Computed values

## a 5-layer stack of WS2 in AbA BcB CbC BcB CbC stacking, sites lettered from the bottom, anions in capitals
optB86b-vdW results
remark: not checked against measurements
valence band maximum relative to the vacuum above: -5.344 eV
conduction band minimum relative to the vacuum above: -4.248 eV

## 4-layer MoSe2 with mixed R- and H-type stacking (AbA BcB CbC BcB), stacking notation starts at the bottom, capitals mark anions
optB86b-vdW results
remark: not checked against measurements
valence band maximum relative to the vacuum above: -5.217 eV
conduction band minimum relative to the vacuum above: -4.258 eV

## a 5-layer stack of MoS2 in AbA BcB CbC BcB CaC stacking, sites lettered from the bottom, anions in capitals
rev-vdW-DF2 results
remark: not checked against measurements
valence band maximum relative to the vacuum above: -5.605 eV
conduction band minimum relative to the vacuum above: -4.664 eV

## a 5-layer stack of WSe2 in AbA BaB AcA CbC BcB stacking, sites lettered from the bottom, anions in capitals
rev-vdW-DF2 with spin-orbit coupling results
remark: not checked against measurements
valence band maximum relative to the vacuum above (at Γ): -5.072 eV
share of the valence band maximum on layer 1 from the bottom: 1 %
share of the valence band maximum on layer 2 from the bottom: 9 %
share of the valence band maximum on layer 3 from the bottom: 32 %
share of the valence band maximum on layer 4 from the bottom: 45 %
share of the valence band maximum on layer 5 from the bottom: 13 %

## 5-layer stack of BN in Ab Bc Ab Ba Ab stacking, stacking notation starts at the bottom, capitals mark anions
optB86b-vdW results
remark: not checked against measurements
valence band maximum relative to the vacuum above: -6.004 eV
conduction band minimum relative to the vacuum above: -1.731 eV